DFT results

| crystal | space group | functional | highest zone-centre vibration of the computed cell [cm⁻¹] | energy of mixing from InGa3P3As and InAl3P3As in the Amm2 structure [meV/atom] |
|---|---|---|---|---|
| InAlGa2P3As | Pm | r2SCAN | 430.3 | -0.266 |